Computed values

ordered Zn0.5Cd0.5Te (#31) by bond-order (force field) (remark: doubtful: it relaxed to a cell whose proportions differ from the given one's by over 8%) → E_mix (ref. ZnTe and CdTe, both P42/mnm) 21.49 meV per atom